1. AcCu2Ag3 (P6/mmm, #191): r2SCAN crystal density 9.51 g/cm^3, energy relative to the most stable decomposition products 72 meV atom⁻¹, atomisation energy per atom 3.43 eV/atom, electronic density of states at the Fermi level N(EF) 0.66 per eV per atom
2. NaTlCl4 (I41/a, #88): r2SCAN crystal density 3.81 g/cm^3, atomisation energy per atom 2.67 eV/atom
3. gallium antimonate (GaSbO4) (I41md, #109): r2SCAN+rVV10 crystal density 6.62 g/cm^3, energy relative to the most stable decomposition products -106 meV atom⁻¹, atomisation energy per atom 4.74 eV/atom [experiment: GaSbO4 (tetragonal, P42/mnm): density = 6.57 g/cm³]
4. RbK2TbCl6 (R3): r2SCAN crystal density 2.64 g/cm^3
5. sodium iron arsenide (NaFeAs) (P4/nmm, #129): r2SCAN crystal density 4.51 g/cm^3, energy relative to the most stable decomposition products -63 meV atom⁻¹, atomisation energy per atom 3.28 eV/atom
6. antiperovskite Ti3TlN: r2SCAN+rVV10 crystal density 8.15 g/cm^3, atomisation energy per atom 5.29 eV/atom, electronic density of states at the Fermi level N(EF) 0.455 per eV per atom
7. AgScSe2 (R-3m): r2SCAN+rVV10 crystal density 5.95 g/cm^3, energy relative to the most stable decomposition products 38 meV atom⁻¹, atomisation energy per atom 4.44 eV/atom [experiment: AgScSe2 (orthorhombic, AgErSe2 type, P212121): density = 5.33 g/cm³ (X-ray density)]
8. BiAlO3 (P4mm, #99): r2SCAN crystal density 7.99 g/cm^3, energy relative to the most stable decomposition products 53 meV atom⁻¹, atomisation energy per atom 5.13 eV/atom [experiment: BiAlO3 (perovskite, R3c): density = 8.201 g/cm³ (from unit-cell volume)]
9. lithium hexafluorotitanate (Li2TiF6) (P-31m, #162): r2SCAN crystal density 3.23 g/cm^3, atomisation energy per atom 4.96 eV/atom
10. thallous selenide (Tl2Se) (R-3m, #166): r2SCAN crystal density 7.94 g/cm^3, atomisation energy per atom 2.67 eV/atom, electronic density of states at the Fermi level N(EF) 0.032 per eV per atom [experiment: Tl2Se (phase not stated): density = 9.05 g/cm³ (298 K), cohesive energy = 2.37 eV per atom (heats of formation)]
11. CsTlCO3 (P3m1, #156): r2SCAN crystal density 5.17 g/cm^3, energy relative to the most stable decomposition products 56 meV atom⁻¹, atomisation energy per atom 4.65 eV/atom
12. Zn4Si2O7(OH)2·H2O (Imm2): r2SCAN crystal density 3.48 g/cm^3, energy relative to the most stable decomposition products 14 meV atom⁻¹, atomisation energy per atom 4.53 eV/atom [experiment: density = 3.5 g/cm³ (hemimorphite, specific gravity of mineral)]
13. NaRe3O9 (P4/mmm, #123): r2SCAN crystal density 7.45 g/cm^3, energy relative to the most stable decomposition products 17 meV atom⁻¹, atomisation energy per atom 5.61 eV/atom, electronic density of states at the Fermi level N(EF) 0.24 per eV per atom
14. LuScO2I2 (Pma2): optB86b-vdW crystal density 6.20 g/cm^3
15. LiNi2MnO4 (I4/mmm, #139): r2SCAN+U crystal density 5.58 g/cm^3, energy relative to the most stable decomposition products 36 meV atom⁻¹, electronic density of states at the Fermi level N(EF) 0.07 per eV per atom
16. Li2CuTaSe4 (P-42m, #111): r2SCAN crystal density 4.30 g/cm^3, energy relative to the most stable decomposition products 0 meV atom⁻¹, atomisation energy per atom 4.13 eV/atom